{"compound": "BiTe2Cl4", "space_group": "P-1", "method": "r2SCAN+D3(BJ)", "volume [Å³/atom]": 32}
{"compound": "Co4PdNi", "space_group": "#38", "method": "r2SCAN meta-GGA", "density of states within about 0.2 eV of the Fermi level [states/eV per atom]": 0.865, "spin polarisation near the Fermi level [%]": -68.72, "largest spin moment on one atom [μB]": 1.997}
{"compound": "Zr4GeC2As", "space_group": "#187", "method": "PET-OMat-S (machine-learned potential)", "remark": "without LO-TO splitting", "top optical phonon [cm-1]": 516}
{"compound": "(010) MgCd2STe2 surface", "space_group": "#44", "system": "6.6 Å thick", "method": "DFT (PBEsol)", "electron affinity [eV]": 3.8}
{"compound": "Sr3GeO", "space_group": "Pnma", "system": "(100) surface, 3.5 Å film", "method": "r2SCAN meta-GGA", "surface energy [J/m2]": 0.7}
{"compound": "(010) TlCdSb surface", "space_group": "#62", "system": "9.9 Å thick", "method": "r2SCAN meta-GGA", "electron affinity [eV]": 3.6}
{"compound": "PtAg3", "space_group": "R-3m", "system": "(11-20) surface, 8.4 Å film", "method": "r2SCAN+SOC", "work function [eV]": 4.3}
{"compound": "HgGaTeI", "system": "neutral Ga antisite on the Te site in a sheet, simulation box of 36 atoms", "method": "HSE03", "remark": "doubtful", "electron affinity [eV]": 4.9}
{"compound": "ScPdCuSn", "space_group": "F-43m", "method": "BLYP", "density of states within about 0.2 eV of the Fermi level [states/eV per atom]": 0.374, "mean Fermi velocity [10⁵ m/s]": 5.547}
{"compound": "LaCuNiGe2", "space_group": "P4/nmm", "system": "(100) surface, 4.2 Å film", "method": "vdW-DF2", "density of states within about 0.2 eV of the Fermi level [states/eV per atom]": 0.586}
{"compound": "Hf4Ru3Ir", "system": "(100)-oriented film, approx. thickness: 11 Å, orientation: {110} (parent cubic basis)", "method": "DFT (PBEsol)", "density of states within about 0.2 eV of the Fermi level [states/eV per atom]": 0.516}
{"compound": "Ca4Pd4AsP3", "space_group": "#42", "method": "PET-OMat-S (machine-learned potential)", "shear modulus (Hill average) [GPa]": 24.21, "Young's modulus (Hill average) [GPa]": 65.28, "highest zone-centre vibration of the computed cell [cm⁻¹]": 340.8, "energy of mixing from CaPdAs and CaPdP in the P-6m2 structure [meV/atom]": -0.321, "Poisson's ratio (Hill average)": 0.348, "longitudinal speed of sound in a polycrystal [km/s]": 4.559}
{"compound": "MnSn4Te5", "space_group": "#79", "method": "PBEsol+SOC", "remark": "not the ground state", "net moment [μB/atom]": 0.5}
{"compound": "(100) Fe2ZnAl surface", "space_group": "#119", "system": "5.4 Å thick", "method": "vdW-DF2", "work function [eV]": 4.1}
{"compound": "(100) CaScTiPt2 surface", "space_group": "#119", "system": "6.6 Å thick", "method": "r2SCAN meta-GGA", "mean distance to the nearest neighbour [Å]": 2.656, "distance between the film's outermost nuclei [Å]": 4.514, "shortest distance between two atoms [Å]": 2.457}
{"compound": "Ni8In2P", "space_group": "#123", "system": "substitutional As impurity at the P site, substituted fraction x = 1/4", "method": "PET-OMAD-S (machine-learned potential)", "substitution energy [eV]": 1.3}
{"compound": "full-Heusler FeCo2Ge", "system": "substitutional Si impurity at the Co site, substituted fraction x = 1/16", "method": "r2SCAN meta-GGA", "substitution energy [eV]": 2.6}
{"compound": "(10-10) KSrBi surface", "space_group": "#194", "system": "20.4 Å thick", "method": "GAM", "remark": "doubtful: it includes the strain energy of another functional's geometry", "surface energy [J/m2]": 0.6}
{"compound": "GaAlSeS", "space_group": "P3m1", "system": "sheet, 2 layers", "method": "HSE06+D3", "remark": "doubtful", "electron affinity [eV]": 3.2}
{"compound": "Hf2Zr3C2N3", "space_group": "#139", "method": "HSEsol", "theoretical band gap [eV]": 0.0}
{"compound": "LaNi3Zn2", "space_group": "P6/mmm", "system": "neutral Zn-on-La antisite, 36-atom cell, from the pure elements", "method": "DFT (PBEsol)", "defect formation energy [eV]": 1.0}
{"compound": "W9NiSi6", "space_group": "#5", "system": "neutral missing Si atom (next to 2 Si and 8 W), 32-atom cell, μ_i = μ_i(pure element)", "method": "r2SCAN meta-GGA", "defect formation energy [eV]": 1.6}
{"compound": "Si3Ge2Sn", "space_group": "#25", "method": "MVS", "theoretical widest gap near the Fermi level [eV]": 0.465, "theoretical gap between filled and empty levels [eV]": 0.465}
{"compound": "Zr2AgS4", "space_group": "#227", "system": "substitutional Cl impurity at the S site, substituted fraction x = 1/32", "method": "r2SCAN+D3(BJ)-ATM", "substitution energy [eV]": 0.3}